{"compound": "clean (110) facet of W", "system": "bis(ethylbenzene)molybdenum adsorbed on a full inhibitor layer of pyridine (bound by pyridine → C5H4N* + ½ H2; 4.7 per nm²), less one molecule per cell,, 1.48 nm² cell", "method": "rev-vdW-DF2//r²SCAN+rVV10", "remark": "not checked against measurements; a structure isn't fully relaxed", "molecular adsorption energy (negative if bound) [eV]": -1.15}
{"compound": "amorphous SiO2 film surface with an areal OH density of 4.1/nm²", "system": "TiI4 adsorbed, 1.45 nm² cell", "method": "rev-vdW-DF2//r²SCAN+rVV10", "remark": "not checked against measurements; one patch of a glass that a learned potential made; the slab has a lower form", "molecular adsorption energy (negative if bound) [eV]": -0.57}
{"compound": "amorphous HfO2 film surface with an areal OH density of 6.7/nm²", "system": "dichlorobis(cyclopentadienyl)hafnium adsorbed on a full inhibitor layer of bis(dimethylamino)dimethylsilane (bound by SiMe2(NMe2)2 + H* → SiC4H12N* + C2H7N; 1.7 per nm²), 1.19 nm² cell", "method": "r²SCAN+rVV10", "remark": "not checked against measurements; one patch of a glass that a learned potential made", "molecular adsorption energy (negative if bound) [eV]": -0.67}
{"compound": "amorphous Al2O3 film surface with an areal OH density of 7.2/nm²", "system": "MoO2Br2 adsorbed on a full inhibitor layer of acetylacetone (enol) (bound by Hacac + OH* → C5H7O2* + H2O; 3.6 per nm²), less one molecule per cell,, 1.11 nm² cell", "method": "ωB97M-V//r²SCAN+rVV10", "remark": "not checked against measurements; one patch of a glass that a learned potential made; the slab has a lower form", "molecular adsorption energy (negative if bound) [eV]": -1.25}
{"compound": "amorphous Si3N4 with 4.3 NH2 and 4.3 NH per nm²", "system": "SiHCl3 adsorbed, 1.16 nm² cell", "method": "r²SCAN+rVV10", "remark": "not checked against measurements; includes a surface proton's move; one patch of a glass that a learned potential made; the slab has a lower form", "molecular adsorption energy (negative if bound) [eV]": -0.93}
{"compound": "clean (0001) facet of Ru", "system": "bis(ethylcyclopentadienyl)ruthenium adsorbed on a full inhibitor layer of acetic acid (bound by AcOH → C2H3O2* + ½ H2; 7.6 per nm²), 1.57 nm² cell", "method": "rev-vdW-DF2//r²SCAN+rVV10", "remark": "not checked against measurements", "molecular adsorption energy (negative if bound) [eV]": -0.42}